Simulation summary

Compound  Space group  Case  Functional  Remark  Result  experiment
Ta₇Li₆ intermetallic  R-3m  -  PET-OMAD-S (machine-learned potential)  -  volume per atom 15 Å³/atom  -
PtNi₇ intermetallic  P-6m2  -2.4% (0001) biaxial strain  GGA-PBEsol  -  calculated band gap Eg 0.0 eV  -
lithium tantalum oxide (LiTaO₃)  Cmcm  -  AM05  -  calculated band gap Eg 3.7 eV  LiTaO3 (R3c): band gap 4.7 eV
Hf₂CrMn intermetallic  Fm-3m  uniaxial strain ε = -2% along [111]  HSE  -  N(E) within ~0.2 eV of EF 0.286 states/eV per atom; spin polarization near EF -65.58 %; maximum atom-resolved spin moment 3.196 μ_B  -
Hg3ZnS2Se2  Cmm2  -3% uniaxial strain along [100]  Stillinger-Weber (force field)  -  volume per atom 25 Å³/atom  -
strontium titanium ruthenium oxide (Sr₂TiRuO₆)  Fm-3m  -  r2SCAN+SOC  -  magnetization M 0.2 μB per atom  -
AlPd₂Mn₂Ti₂Ge  P-4m2  -  PBEsol+DMFT  -  largest long-lived d-shell local moment in the paramagnetic state 0.608 μ_B; largest unscreened (instantaneous) d-shell local moment 1.965 μ_B; QP mass enhancement 1.525  -
scheelite-type MoSrO₄  I4₁/a  pressurized to 12 GPa  HSE  -  calculated direct band gap 5.364 eV  -
FeMnBaP₂O₈  R3  -  GGA-PBEsol  not the ground state; doubtful: two programs disagree under PBEsol  magnetization M 0.7 μB per atom  -
calcium potassium selenide (CaK₂Se₂)  P-3m1  -  MS0  -  calculated direct band gap 2.843 eV  -
AsNi₂GaO₆  R3  lattice parameters set to SbNi₂GaO₆ values  vdW-DF-cx+U  -  maximum atom-resolved spin moment 1.785 μ_B  -
CsMnOsO6  P-31m  -  r²SCAN  -  volume per atom 17 Å³/atom  -